When a surface Al atom (bonded to 9 Al, and to C of the adsorbate; 0.1 Å above the adsorbate-free surface's top heavy atom) beside the adsorbed product of the step Mo(CO)6 → Mo(CO)5* + CO* on bare Al(111) (coverage 0.91 per nm²) is calculated with r²SCAN+rVV10 (remark: the product may have lower forms), the shortest bond length Al-Al is 2.81 Å, the longest bond length Al-Al is 2.90 Å and the bond length Al-C (to the adsorbate) is 2.02 Å.